Calculated properties

| formula | system | functional | remark | E − E_wz [meV per formula unit] |
|---|---|---|---|---|
| zincblende GaN with 33.3% Yb cation substitution | fully relaxed, single Ga32Yb16N48 SQS | HSE06 on r2SCAN+rVV10 geometries | not checked against measurements | 72.5 |
| zincblende AlN with 33.3% Lu cation substitution | fully relaxed, single Al32Lu16N48 SQS | HSE06 on r2SCAN+rVV10 geometries | not checked against measurements | 102.5 |
| zinc blende Al0.67Sc0.33N with Y on 16.7% of the cation sites | stress-free, one quasi-random Al24Sc16Y8N48 cell | HSE06 on r2SCAN+rVV10 geometries | not checked against measurements | 159.3 |
| rocksalt (RS) Al0.75Sc0.25N supercell with substitutional doping of 2.08 Mg per 100 cations and 2.08 O per 100 anions | fully relaxed, single Al35Sc12MgN47O SQS | DFT-LDA | the same calculation in r2SCAN+rVV10 missed its lab check | 46.0 |